First-principles data

With r2SCAN, we obtain for interstitial Ag in FeSi-type RuSi (P213) a silver Bader net charge at a total defect charge of -1 of -1.19 e.
Calculations on a substitutional Ag impurity at the B site (Ag(B)) in cubic BAs with r2SCAN (remark: this charge state isn't settled) yield a silver Bader net charge at a total defect charge of +1 of -0.04 e.